First-principles data

[r2SCAN] Gd6WO12 [#148]: maximum on-site magnetic moment = 6.83 μ_B, magnetisation μ_0M = 0.00 T, energy change from FM to the most stable non-FM ordering = -5 meV per magnetic atom